{"compound": "TaHfSi2", "space_group": "R-3m", "method": "revPBE", "remark": "doubtful: it includes the strain energy of another functional's geometry", "heat of formation [eV per atom]": -0.3}
{"compound": "Zr5S9Se", "space_group": "P3m1", "method": "DFT (PBE)", "remark": "doubtful: it includes the strain energy of another functional's geometry", "heat of formation [eV per atom]": -1.6}
{"compound": "Ti3Fe6Sn2C", "space_group": "P-3m1", "method": "r2SCAN meta-GGA", "remark": "doubtful: it includes the strain energy of another functional's geometry", "heat of formation [eV per atom]": 0.3}
{"compound": "AlB7P8", "space_group": "Imm2", "method": "r2SCAN+rVV10", "remark": "doubtful: it includes the strain energy of another functional's geometry", "heat of formation [eV per atom]": 0.1}